[DFT (r2SCAN)] Al3PAs2 [Cmc21], (110) surface, 11.9 Å film: surface energy = 0.85 J/m2
[DFT (r2SCAN)] HfRhAl [Pnma]: density of states within about 0.4 eV of the Fermi level = 0.464 states/eV per atom
[WC] Mg2BN2Br, slab model of the (010) surface, ca. 10 Å thick, outermost boron exchanged for phosphorus: calculated smallest direct gap = 2.033 eV
[DFT (PBEsol)] Cd2Zn2STe3 [Amm2]: calculated widest gap near the Fermi level = 0.248 eV, calculated gap between filled and empty levels = 0.248 eV
[hybrid DFT (HSE06)] A15 V3Sn: density of states within about 0.4 eV of the Fermi level = 0.884 states/eV per atom
[MACE-MPA-0 (machine-learned potential)] NbRhCoGa [I-4m2, no. 119], Co_Nb⁰, 32-atom simulation cell, with respect to the elemental phases: defect formation energy = 1.14 eV
[DFT (r2SCAN)] CaZnIn4 [Cmcm], (110) surface, 8.6 Å film: calculated band gap = 0.00 eV
[PET-OMat-S (machine-learned potential)] Ag2In2S3Te [C2], P substituting for S (site 2 of 2), 1 in 12: substitution energy = 1.26 eV
[PET-OMAD-S+D3(BJ) (machine-learned potential)] Cs4TeSe5 [Cm]: energy of formation = -0.89 eV/atom
[DFT (PBEsol)] PtSTe [P21/m, no. 11], v_Pt⁰, supercell of 24 atoms: density of states within about 0.4 eV of the Fermi level = 0.355 states/eV per atom
[hybrid DFT (HSE06)] Ge3Si [C2], neutral Si-on-Ge antisite (site 5 of 5), 24-atom cell: calculated widest gap near the Fermi level = 1.182 eV, calculated gap between filled and empty levels = 1.182 eV
[DFT (r2SCAN)] Co4CuGa5 [P4/mmm, no. 123]: energy of formation = -0.15 eV/atom
[PET-OMAD-S (machine-learned potential)] BaPtAl2 [Cmcm, no. 63]: lowest optical phonon at the zone centre (negative if imaginary) = 55.08 cm⁻¹
[vdW-DF3-opt2] Sr2CaV2O8 [Cm, no. 8] (remark: doubtful): mean electron mass = 2.04 m_e
[DFT (r2SCAN)] nickel disulphide (NiS2) [Pnnm, no. 58], (100) facet, 13.6 Å thick film: density of states within about 0.2 eV of the Fermi level = 0.774 states/eV per atom
[hybrid DFT (HSE06)] WSeTe [Pmmn, no. 59], P_Se, 1 of 8 replaced: calculated gap between filled and empty levels = 0.000 eV
[HSEsol] PtNi3 [I4/mmm, no. 139], (100) facet, 5.4 Å thick film (remark: doubtful: it includes the strain energy of another functional's geometry): surface energy = 1.91 J/m2
[r2SCAN+rVV10] rock-salt PbSe [Fm-3m], Ta substituting for Pb, 1 in 16 (remark: doubtful: the moment doesn't fit the electron count, so bands are partly filled on this k-mesh): net spin moment of the cell = 2.738 μB, largest spin moment on one atom = 1.424 μB
[DFT (r2SCAN)] U2N2Te [I4/mmm], (101) surface, 3.7 Å film (remark: doubtful: it includes the strain energy of another functional's geometry): surface energy = 1.08 J/m2
[PET-OMat-S (machine-learned potential)] CoPt8 [I4/mmm, no. 139]: volume = 15.2 Å³/atom
[DFT (PBEsol)] FeCo3Pt4 [I4/mmm, no. 139], Mn_Co (next to 4 Co and 8 Pt), 1 of 12 replaced: lattice constant a = 5.339 Å, lattice constant c = 7.381 Å, mean distance from the doped site to its 12 nearest neighbours = 2.673 Å, change in volume per atom = 0.461 %
[DFT (PBEsol)] Sc3InHf2N6 [Pm, no. 6], v_Hf⁰ (site 2 of 2), supercell of 24 atoms: density of states within about 0.4 eV of the Fermi level = 0.011 states/eV per atom
[DFT (r2SCAN)] ThOsSi3 [I4mm], (100) surface, 6.3 Å film: work function = 4.14 eV
[DFT (PBEsol)] RuFeIr6 [P4/mmm], Co substituting for Fe, 1 in 4 (remark: doubtful): density of states within about 0.4 eV of the Fermi level = 0.984 states/eV per atom, spin polarisation near the Fermi level = 0.09 %, net spin moment of the cell = 3.781 μB, largest spin moment on one atom = 2.373 μB
[DFT (PBEsol)] PtCu2Al [C2/m, no. 12], Cu_Al⁰, 36-atom simulation cell, with respect to the elemental phases: defect formation energy = 1.03 eV
[hybrid DFT (HSE06)] Sr3BeN2O [P4/mmm]: calculated widest gap near the Fermi level = 2.041 eV, calculated gap between filled and empty levels = 2.041 eV
[MACE-MPA-0 (machine-learned potential)] MgZn2O3 [Fmmm, no. 69]: volume = 10.0 Å³/atom
[DFT (LDA)] cubic BaZrO3 [Pm-3m], Cr substituting for Zr, 1 in 8: net spin moment of the cell = 2.002 μB, largest spin moment on one atom = 1.859 μB
[PBEsol+DMFT] Zr3IrRh2Zn3 [P-62m]: calculated band gap = 0.00 eV
[hybrid DFT (HSE06)] BaSrTa2N2O4 [Cm, no. 8] (remark: doubtful): median energy of the optical transitions = 7.130 eV
[r2SCAN+D3(BJ)] Hf2ZrS3Se3 [P31m]: lattice constant a = 6.412 Å, lattice constant c = 6.038 Å
[hybrid DFT (HSE06)] Sc2TeSe [R-3m, no. 166], (11-20) facet, 13.8 Å thick film: calculated band gap = 0.00 eV